{"formula": "(101̄0)-oriented C2 Hf3 N1 surface", "sg": "P3̄m1", "case": "5.6 Å film", "xc": "vdW-DF3-opt2", "mean density of states in a window of roughly ±0.2 eV centred on EF [states/eV per atom]": 0.584}